Calculated properties

Crystal	Space group	Functional	Nearest neighbours (H–F) [Å]	Nearest neighbours (N–H) [Å]
NH4(HF)7F	P2_1/c, monoclinic	r2SCAN+rVV10	0.96	1.02